DFT results

Compound; Case; Method; Remark; Ge 3d5/2 binding energy (referenced to the vacuum level of the adsorbate-free surface, calibrated to one measured line) [eV]; Ge 3d5/2 relative binding energy (substrate line set to zero) [eV]
clean (100) surface of germanium with p(2×2) ordering of buckled dimers; "surface Ge atom (bonded to 3 Ge, and to N of the adsorbate; 0.5 Å below the adsorbate-free surface's top heavy atom; one of 2 alike) beside intact adsorbed ZrCp(NMe2)3, coverage = 0.78/nm2"; PBEsol ΔSCF on r²SCAN+rVV10 geometries; "its lab check passed, but had no case like this; a 3p hole stands in for the 3d one"; 34.17; 0.34